{"compound": "Co4MnNi3", "space_group": "P-4m2, #115", "method": "DFT (PBE)", "remark": "doubtful: it includes the strain energy of another functional's geometry", "formation energy [eV/atom]": 0.0}
{"compound": "C5Mo6", "space_group": "C2/m, #12", "method": "DFT (PBE)", "formation energy [eV/atom]": 0.0}
{"compound": "Al2BiLaO6", "space_group": "P4/mmm, #123", "method": "DFT (PBEsol)", "formation energy [eV/atom]": -2.8}
{"compound": "C2NbW", "space_group": "R-3m, #166", "method": "revPBE", "remark": "doubtful: it includes the strain energy of another functional's geometry", "formation energy [eV/atom]": -0.2}
{"compound": "BaO6SnSrZr", "space_group": "Pmmm, #47", "method": "SevenNet-0 (machine-learned potential)", "formation energy [eV/atom]": -2.8}
{"compound": "GeTi", "space_group": "P6_3/mmc, #194", "system": "starting from the NiAs-type structure", "method": "PET-OMAD-S (machine-learned potential)", "formation energy [eV/atom]": -0.5}
{"compound": "ordered Sn0.5Ge0.5Te", "space_group": "P4/mmm, #123", "method": "PET-OMat-S (machine-learned potential)", "formation energy [eV/atom]": -0.2}
{"compound": "LiO6RbTa2", "space_group": "R3m, #160", "method": "MACE-MPA-0 (machine-learned potential)", "formation energy [eV/atom]": -2.7}
{"compound": "Hg2Pb2S3Se", "space_group": "R3m, #160", "method": "r2SCAN+rVV10", "formation energy [eV/atom]": -0.3}
{"compound": "Co3FeNi4", "space_group": "P2/m, #10", "method": "SevenNet-0 (machine-learned potential)", "formation energy [eV/atom]": 0.0}
{"compound": "chalcopyrite MgN2Si", "method": "DFT-LDA", "formation energy [eV/atom]": -1.5}
{"compound": "CHf2O6", "space_group": "C2", "method": "DFT-LDA", "remark": "doubtful: it includes the strain energy of another functional's geometry", "formation energy [eV/atom]": -2.9}
{"compound": "CoGe2Ni2PtSi2", "space_group": "Pm, #6", "method": "DFT (PBE)", "formation energy [eV/atom]": -0.4}
{"compound": "Ca2F6KRb", "space_group": "Fm-3m, #225", "method": "MS2", "remark": "doubtful: it includes the strain energy of another functional's geometry", "formation energy [eV/atom]": -3.4}
{"compound": "Cd3PbS4", "space_group": "Pm-3m, #221", "method": "r2SCAN meta-GGA", "formation energy [eV/atom]": -0.6}
{"compound": "PtAg3CuAl3", "space_group": "P4mm", "method": "DFT-LDA", "remark": "doubtful: it includes the strain energy of another functional's geometry", "formation energy [eV/atom]": -0.2}
{"compound": "Pb2TiSnO6", "space_group": "Pmm2", "method": "DFT (PBE)", "remark": "doubtful: it includes the strain energy of another functional's geometry", "formation energy [eV/atom]": -1.8}
{"compound": "FeNi2O3", "space_group": "P-3m1", "method": "DFT-LDA", "remark": "doubtful: it includes the strain energy of another functional's geometry", "formation energy [eV/atom]": -0.8}
{"compound": "Mo3Se5S", "system": "sheet", "method": "DFT (PBE)", "formation energy [eV/atom]": -0.7}
{"compound": "BIn3P4", "space_group": "P-43m, #215", "method": "PBEsol+D3(BJ)", "formation energy [eV/atom]": 0.0}
{"compound": "SeV", "space_group": "P6_3/mmc, #194", "method": "SCAN", "remark": "not the ground state; doubtful: it includes the strain energy of another functional's geometry", "formation energy [eV/atom]": -0.9}
{"compound": "C4Nb2TaTi", "space_group": "P2/m, #10", "method": "DFT-LDA", "remark": "doubtful: it includes the strain energy of another functional's geometry", "formation energy [eV/atom]": -0.7}
{"compound": "Hf6FeGa2", "space_group": "P-62m", "method": "DFT (PBEsol)", "formation energy [eV/atom]": -0.4}
{"compound": "GeMgO6Zn3", "space_group": "R3m, #160", "method": "DFT (PBE)", "formation energy [eV/atom]": -1.5}